DFT results

Formula & Space group & Case & Functional & Remark & Result \\
\hline
BaAg2IrF8 & P2/m & neutral Cu interstitial, 36-atom cell & DFT-HSE06 & - & total magnetic moment per cell 2 μ_B; highest spin moment of any atom 0.593 μ_B \\
Bi2As2Se3O4 & Amm2 & - & DFT-r2SCAN & - & mean nearest-neighbour (NN) distance of arsenic for a coordination number of 4 2.214 Å \\
Mo6Ta & R-3m & - & EAM (force field) & - & lowest optical-branch frequency at the BZ center (negative for an imaginary mode) 138.7 cm-1 \\
barium metatantalate & P-31m & - & AM05 & doubtful: it includes the strain energy of another functional's geometry & formation enthalpy -3.10 eV per atom \\
Ta2Zr13Hf9N24 & P31m & small pair separation & DFT-r2SCAN & doubtful & defect–defect interaction energy (negative if attractive) 0.059 eV \\
Bi2RbCsH2 & P1 & - & DFT-r2SCAN & doubtful & mixing enthalpy with respect to C2/m CsBiH and C2/m RbBiH 4.491 meV per atom \\
HgZnMg2SSe3 & Pm & - & DFT-PBEsol & - & volume 24.9 Å³/atom \\
Li4SrAs2 & R-3m & (11-20) surface, 8.7 Å film & DFT-PBEsol & - & computed E_gap 1.08 eV \\